Compound & Symmetry & Case & Theory & Result \\
\hline
HfTaSn2S8 & C2/m & Al_Sn, 1 in every 4 substituted & r2SCAN+D3(BJ) & N(E) within ~0.4 eV of EF 0.309 states/eV per atom \\
Hf2VS4Se2 & P-3m1 & v_V⁰, 36 atoms/cell & rVV10 & N(E) within ~0.4 eV of EF 0.324 states/eV per atom; spin polarisation near the Fermi level 17.80 %; total magnetization of the cell 1.109 Bohr magnetons; largest single-site spin moment (m_max) 0.463 Bohr magnetons \\
B2 W0.5Mo0.5 & - & V_W⁰, 32 atoms/cell & DFT (PBEsol) & N(E) within ~0.4 eV of EF 0.551 states/eV per atom \\
Pt5PdZn2 & Pbam & - & DFT (PBEsol) & N(E) within ~0.4 eV of EF 0.786 states/eV per atom \\
Ti6PtGe2 & P-62m & V_Ge⁰, 27 atoms/cell & HSE06 hybrid DFT & N(E) within ~0.4 eV of EF 0.741 states/eV per atom \\
La4BiAs2Se & P2/m & neutral As-on-Se antisite, 32-atom cell & DFT (PBEsol) & N(E) within ~0.4 eV of EF 0.290 states/eV per atom \\
Sr2TiPd3As4 & P-4m2 & Pd_Ti⁰, 40 atoms/cell & DFT-LDA & N(E) within ~0.4 eV of EF 0.426 states/eV per atom \\
YMo2Si2C & P4/mmm & Y_i⁰, 48 atoms/cell & SOGGA & N(E) within ~0.4 eV of EF 0.542 states/eV per atom \\
V3B2 & P4/mbm & La substituting for V (12-fold site), 1 in 18 & DFT (PBEsol) & N(E) within ~0.4 eV of EF 0.409 states/eV per atom \\
Ca2ZrPd9 & P4/mmm & - & r2SCAN+SOC & N(E) within ~0.4 eV of EF 0.590 states/eV per atom \\
La5Pt2Sn & Fmmm & Y substituting for La (3-fold site), 1 in 20 & v2-sregTM & N(E) within ~0.4 eV of EF 1.061 states/eV per atom \\
RhPt4Pd7 & P-3m1 & Zn_Pd (site 4 of 4), x_Zn = 3.57% & DFT (PBEsol) & N(E) within ~0.4 eV of EF 1.558 states/eV per atom \\
Ti3Ta2NbRu6 & Fmm2 & - & DFT (PBEsol) & N(E) within ~0.4 eV of EF 1.099 states/eV per atom \\
SnSi3CGe3 & R3m & In_Sn, 1 in every 4 substituted & r2SCAN meta-GGA & N(E) within ~0.4 eV of EF 0.111 states/eV per atom \\
In3Te4 & R-3m & - & optB86b-vdW & N(E) within ~0.4 eV of EF 0.270 states/eV per atom \\
WTi3O8 & Immm & - & rMS-RPBEl & N(E) within ~0.4 eV of EF 0.408 states/eV per atom; spin polarisation near the Fermi level 48.01 %; largest single-site spin moment (m_max) 0.808 Bohr magnetons \\